DFT results

hafnium(IV) oxide [Pca2_1, orthorhombic], cobalt dopant on a hafnium site (Co_{Hf}); r2SCAN with HSE06 band edges (remark: less sure for a partly filled d or f shell; the host's gap may be too narrow; this method missed its lab check); charge-state transition level (2−/1−) referenced to the VBM 2.28 eV; charge-state transition level (2−/1−) under the CBM 3.81 eV; charge-state transition level (3−/2−) referenced to the VBM 5.10 eV; charge-state transition level (3−/2−) under the CBM 0.99 eV